First-principles data

DFT-PBEsol gives V3Mo3Pd2 (R32) a heat of formation of -0.1 eV per atom.

MACE-MPA-0 (machine-learned potential) predicts that LaCoNiAs2 (I-4m2) has a heat of formation of -0.8 eV per atom.

PET-OMAD-S (machine-learned potential) gives Au5AgSi (P4/mmm) a heat of formation of -0.1 eV per atom.

DFT-PBEsol gives YAlTe2 (Pm) a heat of formation of -1.0 eV per atom.

MS-PBEl predicts that Hf2GeN (P63/mmc) has a heat of formation of -1.1 eV per atom.

r2SCAN+D3(BJ)-ATM predicts that InGa3N4 (R3m) has a heat of formation of -0.5 eV per atom.

TPSS gives IrWO5 (Amm2) (remark: doubtful: it includes the strain energy of another functional's geometry) a heat of formation of -1.3 eV per atom.

optB88-vdW gives Ru2Ni2GeSi (P4mm) (remark: doubtful: it includes the strain energy of another functional's geometry) a heat of formation of -0.2 eV per atom.

mBEEF gives Sr2ZnAl7 (P-4m2) a heat of formation of -0.3 eV per atom.

r2SCAN+D3(BJ)-ATM predicts that Zr4Te3Se (I4mm) has a heat of formation of -1.1 eV per atom.

DFT-PBEsol gives Ga3Al2N4P (R3m) a heat of formation of -0.7 eV per atom.

DFT-PBEsol predicts that SrH2PbO2BrCl (Cm) has a heat of formation of -1.7 eV per atom.

PET-OMat-S (machine-learned potential) predicts that Ca2ICl3 (Cm) (remark: doubtful: it includes the strain energy of another functional's geometry) has a heat of formation of -2.4 eV per atom.

DFT-PBEsol gives Ag10SiGe (Imm2) a heat of formation of 0.1 eV per atom.

r2SCAN+D3(BJ) gives Nb3Te2 (I4/mmm) a heat of formation of -0.4 eV per atom.

r2SCAN+SOC gives Ca4PSbBr2 (P2/m) a heat of formation of -1.7 eV per atom.

DFT (LDA) gives Au2HgGeS2Se2 (C2) a heat of formation of -0.1 eV per atom.

DFT (LDA) gives HfZr2PtS8 (C2/m) (remark: doubtful: it includes the strain energy of another functional's geometry) a heat of formation of -1.4 eV per atom.

DFT-HSE06 predicts that KCoO2 (P4/nmm) (remark: not the ground state) has a heat of formation of -1.5 eV per atom.

DFT-PBEsol gives CsKTa2O6 (Fm-3m) a heat of formation of -2.6 eV per atom.

TM predicts that SrBaCu2As2 (P-3m1) (remark: doubtful: it includes the strain energy of another functional's geometry) has a heat of formation of -0.8 eV per atom.

WC predicts that Sr4MgS5 (I4/mmm) has a heat of formation of -2.1 eV per atom.

DFT-HSE06 gives Au2InAlS2Se2 (C2) a heat of formation of -0.5 eV per atom.

MACE-MPA-0 (machine-learned potential) gives MgYAlGe2 (P3m1) a heat of formation of -0.5 eV per atom.